Relaxed structures from a DFT study of these cases:
- W on Zn's site with added H near the interface of amorphous Al2O3 on amorphous InGaZn4O7
- W on Zn's site near the interface of amorphous Al2O3 on amorphous InGaZn4O7

They can include metastable forms and reference structures, such as a clean host or a free molecule. Learned potentials proposed many of the starting structures, and made any amorphous part.

A periodic cell (Al52Ga11HIn11O155WZn43, charge +2, net moment 1 μB), relaxed in r2SCAN:
274
Lattice="11 0 0 0 11 0 0 0 25.5228" pbc="T T T"
O 2.182 0.318 0.036
Al 3.619 1.356 0.042
Zn 3.565 4.386 0.033
Zn 0.546 1.314 0.207
O 5.514 3.89 0.166
O 8.559 7.763 0.2
Al 10.679 4.575 0.343
Zn 2.281 6.947 0.346
Zn 10.522 7.897 0.382
Zn 5.09 8.652 0.399
Ga 6.648 0.508 0.509
In 7.555 5.83 0.643
O 7.008 9.739 0.617
O 3.207 8.832 0.8
Zn 8.622 2.323 1.401
O 2.998 5.589 1.444
O 6.03 7.208 1.451
O 3.952 1.899 1.698
O 10.415 1.559 1.856
O 7.75 3.999 2.046
O 6.876 1.383 2.121
O 10.838 4.477 2.144
O 0.872 7.607 2.062
In 7.748 8.465 2.155
In 5.692 3.196 2.253
Zn 4.471 6.513 2.361
Zn 1.353 5.707 2.555
O 8.731 6.626 2.605
Zn 2.337 8.898 2.621
Zn 10.675 10.913 2.84
Ga 3.044 0.964 3.019
O 9.521 9.365 3.082
O 1.657 10.699 3.052
Zn 0.346 2.789 3.162
O 4.895 4.877 3.323
Zn 10.483 7.66 3.447
In 8.959 4.805 3.595
O 3.801 7.9 3.602
O 6.964 9.561 3.736
Zn 6.35 0.589 3.811
O 2.166 2.442 3.809
O 4.415 10.973 3.762
O 5.417 2.476 4.415
O 1.933 5.479 4.44
Zn 5.19 9.032 4.389
In 3.433 3.873 4.641
O 10.216 3.408 4.716
Ga 8.66 10.007 4.725
Zn 5.768 5.784 4.81
O 1.005 8.426 4.763
O 10.292 0.175 4.859
O 9.956 6.406 5.066
Zn 2.652 7.282 5.059
Zn 1.108 10.398 5.139
O 7.584 4.986 5.237
O 7.656 0.463 5.376
Zn 4.331 0.679 5.599
O 6.432 7.387 5.585
In 0.373 4.865 5.759
Zn 9.445 1.619 5.923
Ga 8.187 6.806 5.886
O 2.494 0.355 6.135
In 6.449 3.253 6.146
O 4.656 4.704 6.075
O 8.917 8.733 6.118
O 4.937 9.774 6.188
In 10.896 8.015 6.489
O 1.826 3.653 6.689
O 3.301 7.683 6.833
Zn 6.545 10.818 6.852
Zn 1.529 1.722 6.978
O 5.401 1.485 7.062
O 8.214 2.529 7.144
Zn 5.367 8.111 7.173
Zn 2.979 9.656 7.27
O 0.553 6.234 7.449
O 0.905 9.536 7.417
O 10.728 1.548 7.598
O 8.685 6.692 7.718
Zn 4.647 5.117 7.961
O 6.202 3.996 8.194
Zn 2.341 6.84 8.236
O 6.69 9.619 8.349
Ga 1.951 3.884 8.548
O 5.651 6.734 8.531
Zn 0.108 10.872 8.537
Zn 4.192 1.217 8.562
Zn 9.682 2.889 8.562
Zn 6.949 2.283 8.731
Zn 7.303 5.526 8.68
In 8.412 8.596 8.662
O 2.541 2.169 8.904
Zn 10.209 5.761 8.923
O 3.871 10.313 8.905
O 3.109 5.17 9.145
O 0.357 4.106 9.424
O 8.761 4.473 9.464
O 9.539 10.111 9.575
O 5.655 1.384 9.925
O 2.228 7.762 9.868
O 8.529 1.989 10.047
Zn 5.669 10.223 10.017
O 1.199 0.005 10.184
O 7.735 7.252 10.209
Zn 5.48 7.272 10.334
O 10.307 7.068 10.452
In 2.85 9.621 10.636
Ga 8.533 0.288 10.732
In 2.134 1.729 10.986
Ga 8.333 3.594 11.118
Ga 1.033 7.263 11.124
Zn 3.428 5.104 11.223
O 4.752 8.814 11.219
Zn 10.869 10.091 11.277
O 7.136 10.326 11.293
Ga 5.355 2.444 11.384
O 6.54 3.876 11.376
Zn 0.304 4.438 11.387
O 3.665 3.189 11.514
O 3.454 0.303 11.806
W 8.69 6.922 11.784
O 9.43 5.069 11.943
O 4.917 6.152 11.889
O 1.086 8.847 12.045
O 0.587 2.661 12.054
O 1.642 5.753 12.059
O 9.698 0.292 12.159
H 7.144 7.509 12.205
O 9.246 8.473 12.715
O 8.467 2.63 12.847
Zn 6.404 5.304 12.776
Zn 4.699 7.832 12.975
Zn 7.493 9.554 12.987
O 5.609 1.622 13.13
Ga 10.158 1.875 13.059
Al 4.079 0.528 13.417
O 8.077 6.27 13.705
Zn 0.005 8.603 13.694
O 2.964 7.536 13.845
Zn 9.689 5.258 13.992
Al 1.977 6.066 14.047
Ga 7.096 2.428 14.094
Zn 4.291 3.252 14.074
O 3.137 1.678 14.245
Zn 1.518 2.713 14.159
O 2.717 4.431 14.213
O 0.185 6.701 14.22
O 6.257 8.302 14.174
O 0.215 1.189 14.323
O 6.197 4.098 14.318
O 4.199 9.992 14.342
O 10.575 3.693 14.406
O 7.169 10.611 14.602
O 1.222 9.616 14.83
Al 2.842 8.91 14.943
Al 7.541 7.386 15.075
Al 5.737 9.771 15.313
Al 0.363 0.003 15.539
O 7.799 1.886 15.72
O 9.073 7.837 15.86
O 9.708 10.42 15.925
Al 8.119 0.175 15.952
O 4.338 5.692 16.008
O 1.771 5.987 15.958
O 4.596 3.232 16.132
Al 10.767 3.758 16.143
Al 2.945 4.443 16.146
Al 5.89 4.765 16.07
Al 0.154 6.733 16.068
O 1.499 3.241 16.262
O 6.83 6.354 16.266
O 10.066 5.409 16.543
O 5.313 0.139 16.579
O 3.194 8.407 16.581
O 6.44 8.897 16.713
O 0.898 0.541 17.038
O 7.391 4.127 16.974
Al 9.746 8.993 16.991
Al 4.831 1.781 17.116
O 0.342 8.204 17.08
O 9.842 2.837 17.247
Al 3.542 6.481 17.441
Al 1.617 1.987 17.546
Al 7.953 2.499 17.531
Al 8.518 5.362 17.543
O 7.747 0.066 17.71
Al 6.431 7.468 17.845
Al 1.94 8.655 17.842
O 3.285 1.532 17.945
O 3.061 4.727 17.927
Al 6.107 10.264 18.013
O 6.157 2.33 18.202
O 5.044 6.538 18.454
O 7.795 6.607 18.586
O 2.438 7.197 18.631
O 9.468 9.447 18.68
O 2.228 10.049 18.835
O 1.085 2.942 18.926
O 8.768 1.92 19.125
Al 10.19 3.075 19.118
O 9.182 4.586 19.083
O 5.97 8.823 19.084
O 5.104 0.143 19.346
Al 8.951 0.16 19.266
Al 3.343 0.348 19.267
Al 2.51 4.185 19.494
Al 5.75 3.092 19.727
O 3.946 3.106 20.102
O 6.469 4.685 20.061
O 1.136 5.298 20.07
Al 5.202 5.919 20.108
O 0.731 8.418 20.131
Al 10.002 8.508 20.072
Al 8.201 5.621 20.165
O 10.676 0.264 20.263
Al 2.022 6.964 20.341
Al 1.187 10.149 20.424
O 9.351 6.993 20.484
O 3.57 5.58 20.644
Al 5.032 8.643 20.586
O 7.752 10.798 20.562
O 2.449 0.429 20.796
Al 6.108 0.349 20.9
O 10.526 3.039 20.954
O 3.301 8.343 20.985
O 5.908 2.075 21.162
O 5.856 7.16 21.202
Al 0.569 4.371 21.429
Al 10.742 1.437 21.678
O 9.527 9.191 21.658
O 5.294 9.979 21.68
Al 4.254 2.635 21.852
O 8.372 5.548 22.036
O 2.184 3.763 22.05
O 1.825 6.645 22.148
Al 9.027 7.298 22.207
Al 8.402 10.481 22.238
O 0.958 10.063 22.358
O 9.231 1.126 22.525
Al 3.283 5.341 22.517
Al 2.351 0.32 22.586
O 3.963 1.148 22.78
O 4.711 4.091 22.816
Al 2.962 8.079 22.759
O 1.063 1.611 22.947
O 6.831 0.326 22.996
O 10.791 4.81 22.979
O 7.632 7.941 23.024
Al 5.97 7.228 23.096
O 4.204 6.841 23.172
Al 8.958 4.574 23.344
O 10.43 7.498 23.305
O 7.551 3.381 23.402
Al 10.616 9.321 23.375
Al 5.064 10.568 23.402
Al 7.897 1.663 23.549
O 3.253 9.853 23.51
Al 0.816 6.355 23.666
Al 1.634 3.26 23.777
O 8.96 9.952 23.91
Al 6.038 4.219 23.997
O 2.279 5.095 24.099
O 5.761 8.877 24.121
O 6.525 5.885 24.218
O 1.929 7.872 24.239
Al 7.699 8.895 24.573
O 3.017 2.735 24.751
Al 2.122 9.574 25.031
O 5.049 0.416 25.099
O 0.39 3.147 25.122
O 9.07 4.736 25.131
O 0.296 9.561 25.092
O 8.02 1.478 25.278
O 0.349 6.137 25.438

A periodic cell (Al52Ga11HIn11O155WZn43, charge +1), relaxed in r2SCAN:
274
Lattice="11 0 0 0 11 0 0 0 25.5228" pbc="T T T"
Al 3.61 1.35 0.031
Zn 3.547 4.379 0.04
Zn 0.539 1.312 0.224
O 5.493 3.874 0.158
O 8.554 7.76 0.185
Al 10.671 4.564 0.34
Zn 2.243 6.964 0.385
Zn 10.507 7.887 0.414
Zn 5.077 8.636 0.404
Ga 6.63 0.494 0.51
O 6.999 9.727 0.612
In 7.553 5.816 0.664
O 3.193 8.838 0.799
Zn 8.61 2.298 1.41
O 2.981 5.582 1.44
O 6.006 7.199 1.441
O 3.94 1.881 1.685
O 10.402 1.533 1.846
O 7.727 3.964 2.039
O 6.858 1.366 2.118
O 10.834 4.457 2.133
O 0.867 7.593 2.061
In 7.743 8.444 2.157
In 5.669 3.176 2.261
Zn 4.462 6.488 2.371
O 8.683 6.575 2.545
Zn 1.345 5.679 2.576
Zn 2.34 8.889 2.642
Zn 10.681 10.894 2.854
Ga 3.044 0.95 3.027
O 1.656 10.687 3.043
O 9.523 9.336 3.076
Zn 0.337 2.768 3.164
O 4.873 4.847 3.327
Zn 10.511 7.661 3.486
In 8.954 4.781 3.58
O 3.793 7.88 3.606
O 6.966 9.541 3.735
O 4.424 10.942 3.73
Zn 6.362 0.55 3.802
O 2.159 2.433 3.792
O 5.375 2.436 4.444
Zn 5.177 9.027 4.385
O 1.918 5.471 4.452
O 10.201 3.373 4.708
In 3.404 3.862 4.681
Ga 8.667 9.99 4.73
Zn 5.758 5.773 4.799
O 1.012 8.423 4.778
O 10.297 0.155 4.86
O 9.939 6.398 5.021
Zn 2.647 7.263 5.077
O 7.568 4.958 5.212
Zn 1.123 10.404 5.178
O 7.662 0.454 5.365
Zn 4.379 0.737 5.562
O 6.433 7.375 5.57
In 0.344 4.856 5.778
Zn 9.459 1.639 5.893
Ga 8.189 6.774 5.868
O 2.545 0.405 6.1
In 6.456 3.252 6.146
O 4.673 4.697 6.083
O 8.913 8.717 6.129
O 4.947 9.787 6.181
In 10.911 8.047 6.527
O 1.867 3.67 6.684
O 3.332 7.686 6.836
Zn 6.562 10.804 6.853
Zn 1.547 1.742 6.953
O 5.447 1.478 7.089
O 8.223 2.524 7.14
Zn 5.388 8.098 7.157
Zn 3.04 9.686 7.228
O 0.964 9.608 7.368
O 0.564 6.253 7.465
O 10.75 1.575 7.585
O 8.662 6.618 7.697
Zn 4.656 5.108 7.964
O 6.201 3.975 8.219
Zn 2.355 6.846 8.232
O 6.703 9.598 8.355
Zn 9.682 2.909 8.537
Ga 1.96 3.905 8.546
O 5.659 6.728 8.54
Zn 0.123 10.896 8.517
Zn 4.197 1.231 8.55
In 8.454 8.585 8.585
Zn 6.95 2.243 8.706
Zn 7.311 5.494 8.665
O 2.566 2.197 8.925
Zn 10.217 5.784 8.923
O 3.897 10.325 8.9
O 3.13 5.178 9.17
O 0.383 4.135 9.453
O 8.79 4.472 9.482
O 9.563 10.118 9.575
O 5.656 1.383 9.937
O 2.268 7.764 9.878
O 8.535 1.989 10.045
Zn 5.69 10.226 10
O 1.209 0.026 10.179
O 7.772 7.167 10.236
Zn 5.405 7.282 10.305
O 10.339 7.117 10.513
In 2.861 9.653 10.613
Ga 8.551 0.283 10.708
In 2.141 1.752 10.982
Ga 8.335 3.592 11.105
Ga 1.09 7.273 11.148
Zn 3.443 5.105 11.215
O 4.755 8.828 11.223
Zn 10.875 10.063 11.228
O 7.139 10.36 11.301
Ga 5.363 2.438 11.388
O 6.548 3.873 11.407
Zn 0.307 4.452 11.4
O 3.685 3.202 11.582
O 3.459 0.323 11.81
W 8.743 6.981 11.78
O 4.931 6.171 11.902
O 9.41 5.126 11.951
O 1.135 8.875 12.043
O 0.596 2.671 12.083
O 1.66 5.76 12.097
O 9.71 0.268 12.152
H 7.271 7.749 12.205
O 9.359 8.499 12.685
Zn 6.367 5.279 12.799
O 8.491 2.65 12.857
Ga 10.159 1.839 13.023
Zn 4.686 7.856 12.969
Zn 7.5 9.564 12.972
O 5.605 1.63 13.158
Al 4.063 0.542 13.424
O 8.034 6.316 13.648
Zn 0.084 8.628 13.697
O 2.963 7.553 13.869
Zn 4.278 3.243 14.047
Zn 9.674 5.313 13.988
Ga 7.109 2.43 14.094
Zn 1.498 2.743 14.146
Al 1.989 6.07 14.061
O 2.727 4.437 14.233
O 6.233 8.317 14.174
O 3.104 1.677 14.256
O 6.209 4.095 14.338
O 0.201 6.731 14.252
O 4.198 10.01 14.349
O 0.154 1.252 14.382
O 10.613 3.793 14.419
O 7.184 10.604 14.603
O 1.247 9.672 14.84
Al 2.851 8.934 14.958
Al 7.504 7.405 15.074
Al 5.738 9.783 15.31
Al 0.357 0.034 15.558
O 7.798 1.885 15.728
O 9.029 7.86 15.85
O 9.713 10.426 15.934
Al 8.124 0.176 15.956
O 4.34 5.684 16.018
O 1.798 5.991 15.985
O 4.592 3.225 16.127
Al 5.89 4.762 16.074
Al 0.189 6.731 16.088
Al 10.78 3.789 16.15
Al 2.963 4.422 16.154
O 1.503 3.246 16.275
O 6.813 6.355 16.256
O 5.315 0.143 16.578
O 10.079 5.44 16.58
O 3.189 8.418 16.592
O 6.413 8.892 16.71
O 7.395 4.138 16.977
Al 9.733 8.99 16.981
O 0.883 0.553 17.067
Al 4.831 1.78 17.116
O 0.337 8.216 17.071
O 9.841 2.869 17.244
Al 3.522 6.471 17.438
Al 7.957 2.511 17.525
Al 1.618 1.996 17.556
Al 8.527 5.363 17.558
O 7.743 0.044 17.709
Al 6.416 7.463 17.841
Al 1.933 8.659 17.848
O 3.285 1.529 17.947
O 3.067 4.713 17.939
Al 6.1 10.26 18.014
O 6.159 2.332 18.197
O 5.026 6.541 18.455
O 7.78 6.604 18.585
O 2.417 7.19 18.626
O 9.466 9.438 18.675
O 2.227 10.049 18.84
O 1.083 2.942 18.938
O 8.774 1.91 19.105
Al 10.188 3.075 19.119
O 9.169 4.581 19.097
O 5.965 8.819 19.084
O 5.103 0.143 19.348
Al 8.948 0.151 19.26
Al 3.341 0.348 19.274
Al 2.509 4.185 19.512
Al 5.745 3.084 19.726
O 3.943 3.091 20.105
O 6.457 4.68 20.055
O 1.121 5.3 20.067
Al 5.189 5.912 20.104
O 0.725 8.417 20.126
Al 9.995 8.502 20.07
Al 8.184 5.62 20.171
O 10.669 0.261 20.261
Al 2.01 6.96 20.34
Al 1.178 10.148 20.428
O 9.342 6.988 20.48
O 3.558 5.567 20.636
Al 5.027 8.631 20.584
O 7.75 10.794 20.555
O 2.443 0.423 20.799
Al 6.109 0.341 20.912
O 10.512 3.036 20.951
O 3.296 8.329 20.979
O 5.912 2.071 21.16
O 5.851 7.148 21.196
Al 0.553 4.371 21.427
Al 10.733 1.434 21.676
O 9.519 9.186 21.65
O 5.286 9.966 21.675
Al 4.259 2.624 21.854
O 2.17 3.762 22.034
O 8.358 5.547 22.034
O 1.817 6.64 22.144
Al 9.021 7.295 22.205
Al 8.4 10.475 22.234
O 0.946 10.06 22.358
O 9.222 1.123 22.521
Al 3.272 5.329 22.516
Al 2.342 0.314 22.592
O 3.961 1.135 22.771
O 4.705 4.085 22.808
Al 2.958 8.066 22.76
O 1.058 1.611 22.932
O 6.823 0.319 22.977
O 10.773 4.81 22.971
O 7.622 7.941 23.015
Al 5.965 7.217 23.099
O 4.2 6.827 23.16
Al 8.942 4.573 23.346
O 10.427 7.492 23.292
O 7.538 3.374 23.395
Al 10.61 9.311 23.384
Al 5.054 10.548 23.401
Al 7.886 1.657 23.548
O 3.246 9.838 23.498
Al 0.811 6.349 23.67
Al 1.627 3.254 23.77
O 8.953 9.947 23.903
Al 6.026 4.212 24.002
O 2.265 5.081 24.087
O 5.749 8.865 24.117
O 6.525 5.875 24.215
O 1.929 7.857 24.24
Al 7.692 8.888 24.573
O 3.016 2.729 24.733
Al 2.112 9.564 25.028
O 5.039 0.404 25.086
O 0.385 3.14 25.111
O 9.061 4.725 25.126
O 0.288 9.54 25.092
O 8 1.464 25.273
O 0.335 6.13 25.431
O 2.169 0.318 25.51

A periodic cell (Al52Ga11HIn11O155WZn43, charge +4, net moment 1 μB), relaxed in r2SCAN:
274
Lattice="11 0 0 0 11 0 0 0 25.5228" pbc="T T T"
Al 3.629 1.334 0.027
O 2.199 0.292 0.052
Zn 3.591 4.331 0.053
Zn 2.436 6.816 0.135
Zn 0.552 1.29 0.156
O 5.533 3.879 0.153
O 8.57 7.751 0.234
Al 10.683 4.576 0.325
Zn 10.554 7.89 0.395
Zn 5.104 8.664 0.381
Ga 6.661 0.499 0.501
In 7.542 5.839 0.603
O 7.011 9.727 0.628
O 3.212 8.771 0.76
Zn 8.629 2.334 1.355
O 3.002 5.582 1.438
O 6.032 7.212 1.459
O 3.956 1.901 1.688
O 10.417 1.564 1.824
O 7.754 4.017 2.008
O 6.891 1.378 2.115
O 10.822 4.481 2.137
O 0.791 7.632 2.111
In 5.72 3.2 2.226
In 7.719 8.47 2.186
Zn 4.454 6.54 2.345
Zn 1.326 5.758 2.481
Zn 2.303 8.868 2.525
O 8.712 6.655 2.714
Zn 10.595 10.91 2.772
Ga 3.024 0.965 2.976
O 1.634 10.691 2.985
Zn 0.336 2.789 3.133
O 9.472 9.375 3.13
O 4.899 4.895 3.294
Zn 10.412 7.654 3.472
In 8.942 4.781 3.566
O 3.769 7.926 3.593
O 4.376 0.017 3.814
Zn 6.331 0.653 3.832
O 2.151 2.413 3.832
O 6.935 9.597 3.786
Zn 5.129 9.098 4.347
O 5.487 2.516 4.378
O 1.905 5.476 4.408
In 3.438 3.886 4.557
O 10.187 3.4 4.705
O 10.265 0.201 4.824
Zn 5.776 5.764 4.779
O 0.968 8.456 4.82
Ga 8.631 10.041 4.765
Zn 1.092 10.425 4.944
Zn 2.606 7.284 5.02
O 9.922 6.442 5.17
O 7.584 4.936 5.251
O 7.645 0.521 5.432
O 6.45 7.336 5.623
Zn 4.217 0.607 5.656
In 0.354 4.862 5.725
Zn 9.408 1.635 5.909
Ga 8.166 6.703 5.941
O 4.622 4.691 6.05
O 2.377 0.195 6.179
In 6.429 3.257 6.157
O 4.927 9.737 6.214
O 8.911 8.822 6.254
In 10.888 8.02 6.52
O 1.721 3.591 6.691
O 3.23 7.628 6.827
Zn 1.486 1.675 6.91
Zn 6.474 10.863 6.852
O 5.294 1.525 7.039
Zn 5.244 8.008 7.068
O 8.255 2.596 7.256
Zn 2.898 9.584 7.326
O 0.489 6.174 7.479
O 10.716 1.331 7.556
O 8.565 6.714 7.812
Zn 4.522 5.08 7.928
O 0.937 9.165 7.859
O 6.168 4.052 8.201
Zn 2.203 6.875 8.261
Ga 1.805 3.849 8.532
In 8.368 8.734 8.469
O 6.698 9.842 8.452
Zn 4.134 1.282 8.575
Zn 9.789 2.69 8.555
O 5.484 6.774 8.566
Zn 0.164 10.753 8.586
Zn 6.928 2.373 8.782
Zn 7.079 5.651 8.82
O 2.441 2.158 8.937
Zn 10.087 5.723 8.867
O 3.755 10.378 8.918
O 2.982 5.111 9.131
O 0.114 4.003 9.342
O 9.487 10.155 9.597
O 5.682 1.372 9.939
O 8.463 5.179 10.037
O 2.586 7.636 9.994
Zn 5.536 10.293 9.979
O 8.57 2.171 10.089
Zn 4.788 7.327 10.222
O 1.101 0.001 10.306
O 10.536 6.898 10.488
O 7.797 7.708 10.496
Ga 8.585 0.409 10.678
In 2.78 9.685 10.684
In 2.103 1.719 11.028
H 7.403 9.367 10.978
Ga 1.252 7.202 11.176
O 4.738 8.945 11.23
Ga 8.304 3.705 11.271
Zn 3.467 5.019 11.252
O 7.212 10.271 11.32
Ga 5.335 2.387 11.437
O 6.475 3.838 11.417
Zn 0.363 4.389 11.371
Zn 10.78 10.041 11.397
O 3.656 3.138 11.519
W 8.906 6.823 11.591
O 3.473 0.341 11.818
O 4.881 6.206 11.87
O 1.136 8.819 12.007
O 0.548 2.625 12.055
O 9.638 4.98 12.068
O 1.723 5.661 12.072
O 9.556 0.277 12.245
O 9.378 8.436 12.608
Zn 6.289 5.28 12.78
O 8.411 2.607 12.875
Zn 4.784 7.926 12.972
O 5.62 1.559 13.152
Ga 10.132 1.946 13.155
Zn 7.996 9.773 13.159
Al 4.089 0.489 13.443
O 8.005 6.314 13.414
Zn 0.074 8.516 13.708
O 3.011 7.509 13.823
Zn 9.696 5.274 14.028
O 6.403 8.403 14.037
Zn 4.304 3.199 14.132
Al 2.056 6.018 14.073
Ga 7.076 2.394 14.153
Zn 1.544 2.634 14.213
O 2.72 4.36 14.225
O 0.238 6.624 14.208
O 0.26 1.099 14.256
O 3.163 1.618 14.305
O 6.191 4.076 14.323
O 4.243 9.937 14.327
O 10.472 3.592 14.427
O 7.237 10.721 14.608
O 1.257 9.569 14.818
Al 7.568 7.373 14.931
Al 2.882 8.866 14.952
Al 5.821 9.792 15.258
Al 0.384 10.955 15.524
O 9.106 7.827 15.711
O 7.825 1.922 15.77
O 9.714 10.398 15.905
Al 8.16 0.219 16.014
O 4.33 5.664 15.982
O 1.819 5.965 15.964
O 4.605 3.214 16.148
Al 10.757 3.708 16.149
Al 5.9 4.782 16.065
O 6.806 6.378 16.116
Al 0.21 6.694 16.063
Al 2.969 4.396 16.168
O 1.49 3.215 16.258
O 5.35 0.145 16.542
O 10.083 5.387 16.492
O 3.194 8.368 16.59
O 6.486 8.91 16.659
Al 9.727 8.943 16.947
O 0.891 0.536 17.012
O 7.393 4.163 16.983
Al 4.845 1.763 17.13
O 0.333 8.169 17.057
O 9.83 2.843 17.281
Al 3.538 6.466 17.417
Al 1.621 1.961 17.557
Al 7.942 2.53 17.576
Al 8.581 5.328 17.554
O 7.753 0.066 17.735
Al 6.44 7.457 17.768
O 3.29 1.51 17.939
O 3.072 4.702 17.928
Al 1.929 8.629 17.852
Al 6.113 10.251 17.989
O 6.163 2.341 18.21
O 5.068 6.504 18.395
O 7.823 6.61 18.494
O 2.436 7.165 18.62
O 9.471 9.431 18.638
O 2.225 10.04 18.817
O 1.09 2.92 18.928
O 5.948 8.797 19.028
Al 10.2 3.059 19.145
O 9.203 4.586 19.097
O 8.764 1.919 19.151
O 5.116 0.132 19.322
Al 8.957 0.152 19.267
Al 3.351 0.326 19.262
Al 2.518 4.169 19.495
Al 5.751 3.098 19.736
O 6.478 4.696 20.043
Al 9.995 8.511 20.049
O 3.948 3.096 20.107
O 1.137 5.276 20.062
Al 5.202 5.926 20.072
O 0.726 8.402 20.101
Al 8.189 5.624 20.152
O 10.679 0.249 20.251
Al 2.02 6.942 20.327
Al 1.19 10.132 20.413
O 9.303 7.013 20.454
O 3.578 5.575 20.628
Al 5.033 8.644 20.554
O 7.756 10.773 20.555
O 2.456 0.413 20.787
Al 6.119 0.342 20.885
O 10.54 3.024 20.97
O 3.297 8.338 20.954
O 5.917 2.069 21.158
O 5.857 7.163 21.175
Al 0.579 4.362 21.432
O 9.536 9.184 21.65
Al 10.749 1.414 21.68
O 5.292 9.973 21.657
Al 4.264 2.623 21.853
O 8.385 5.543 22.02
O 2.189 3.765 22.066
O 1.823 6.627 22.132
Al 9.021 7.298 22.188
Al 8.401 10.463 22.235
O 0.965 10.047 22.345
O 9.236 1.107 22.519
Al 3.295 5.34 22.506
Al 2.361 0.305 22.575
Al 2.955 8.088 22.722
O 3.97 1.139 22.781
O 4.716 4.086 22.807
O 6.832 0.318 22.982
O 1.072 1.592 22.955
O 10.802 4.808 22.98
O 7.635 7.929 23.025
Al 5.967 7.236 23.076
O 4.199 6.856 23.16
Al 8.967 4.569 23.327
O 10.416 7.49 23.296
O 7.561 3.378 23.39
Al 10.617 9.312 23.367
Al 5.074 10.56 23.386
Al 7.898 1.656 23.528
O 3.261 9.846 23.498
Al 0.792 6.356 23.639
Al 1.641 3.248 23.775
O 8.962 9.938 23.909
Al 6.047 4.213 23.975
O 2.314 5.112 24.114
O 5.775 8.878 24.112
O 6.509 5.886 24.205
O 1.906 7.882 24.193
Al 7.713 8.877 24.579
O 3.019 2.716 24.748
Al 2.123 9.555 25.014
O 5.06 0.397 25.099
O 0.399 3.144 25.119
O 9.075 4.744 25.116
O 0.298 9.564 25.088
O 8.022 1.47 25.259
O 0.38 6.135 25.437
